Computed values

Within HSE06 on r2SCAN geometries, an O atom (bonded to 1 In and 3 Zn; to 4 Zn without the defect; 3.84 Å from the defect) at interstitial H (charge +1; as a hydroxyl; nearest metals Zn at 2.5 Å, Zn at 2.5 Å, In at 2.7 Å, Ga at 2.9 Å and Zn at 3.0 Å) in amorphous In-Ga-Zn oxide (In:Ga:Zn = 1:3:6) (remark: such values missed their lab check; a learned potential made the glass; the structure isn't a minimum in HSE06) is found to have an electric quadrupole coupling constant C_Q of the O-17 nucleus of 2.33 MHz.
gaseous NbBr5 (at 10 Pa with 100 Pa N2 as the bath gas) was studied in unimolecular rate theory on ωB97M-V//PBE0-D3(BJ) (remark: this method missed its lab check on main-group rates; unsure, as CCSD(T) disagrees), where its decadic logarithm of the maximum total rate coefficient for single-step unimolecular decomposition in s⁻¹ at 100 °C equals -8.2, its decadic logarithm of the maximum total rate coefficient for single-step unimolecular decomposition in s⁻¹ at 200 °C equals -3.3, its decadic logarithm of the maximum total rate coefficient for single-step unimolecular decomposition in s⁻¹ at 300 °C equals -0.4, its decadic logarithm of the maximum total rate coefficient for single-step unimolecular decomposition in s⁻¹ at 400 °C equals 1.4 and its temperature for an upper-limit total one-step unimolecular decomposition rate of 0.01 s⁻¹ equals 240 °C.
the gas-phase reaction Al(iPr)3 + HF → Al(iPr)2F + C3H8 was studied in ωB97M(2)//PBE0-D3(BJ), where its reaction enthalpy ΔHr at T = 298 K equals -211.6 kJ mol⁻¹.
Within DFT (PBEsol), a vacancy of Ni in NiSi2 [Fm-3m] (remark: not checked against measurements) is found to have an isotropic elastic dipole (positive for lattice expansion) of -5.9 eV.
Within DFT (PBEsol), substitutional Mn on the Ta site at the 1/2⟨111⟩ edge dislocation in Ta [Im-3m, no. 229] (1/2⟨111⟩(110) slip system, dislocation line along ⟨112⟩, one defect every 8.0 Å along the dislocation) is found to have a distance between Mn and its closest neighboring atom at the core of 2.4 Å, a Löwdin Q(Mn), core site of 0.34 e, a distance r from the core center, most stable site of 1.3 Å and a Voronoi excess volume of its most favourable core site before segregation of -3.2 %.
Within HSE06 (partly with r2SCAN force constants) + T-matrix and Boltzmann transport, La on Al's site in wurtzite AlN [P63mc] (neutral, 1e20 defects/cm³, averaged over directions) (remark: the same calculation in r2SCAN missed its lab check; from a small supercell, whose images affect the defect strongly) is found to have a phonon thermal conductivity at 200 K of 133 W/(m·K), a phonon thermal conductivity at 400 K of 89.3 W/(m·K) and a phonon thermal conductivity at 600 K of 67.2 W/(m·K).
Within optB88-vdW//rev-vdW-DF2, the bond scission of adsorbed CH3CH2OH that gives CH2CH2OH* and H* on rhodium (111) (remark: the same calculation in rev-vdW-DF2 missed its lab check) is found to have an intrinsic activation energy of the surface step, from the adsorbed reactant of 0.74 eV and a transition-state level on the energy profile, with the gas-phase reactant as zero of -0.07 eV.
An In atom (neighbours O at 2.14, 2.16, 2.24, 2.27, 2.32 and 2.35 Å; nearest metal Zn at 3.15 Å; 3.85 Å from the defect) at an O vacancy (charge +1; the missing O was bonded to 1 In and 3 Ga; nearest metals Ga at 2.0 Å, Ga at 2.3 Å, Ga at 2.4 Å, In at 2.5 Å and Ga at 3.7 Å) in amorphous InGaZnO4 was studied in r2SCAN meta-GGA (remark: not checked against measurements; a learned potential made the glass; it may ionize in a larger cell; this method's Ga and In couplings were 30 to 70% too small in two measured radicals; the isotropic part lacks core polarization; this form is never the stable one in HSE06), where its Fermi contact term for ¹¹⁵In equals 93.1 MHz, its smallest-magnitude eigenvalue of the In-115 hyperfine matrix equals 92.5 MHz, its principal ¹¹⁵In hyperfine coupling constant of intermediate magnitude equals 93.0 MHz and its largest-magnitude principal value of the ¹¹⁵In hyperfine tensor equals 93.8 MHz.